With OFR2, we obtain for CoAl6Ge2 in P-62m, no. 189 a formation energy of -0.1 eV/atom.
With r2SCAN meta-GGA, we obtain for MnPd4Au3 in I4/mmm, no. 139 a formation energy of -0.3 eV/atom.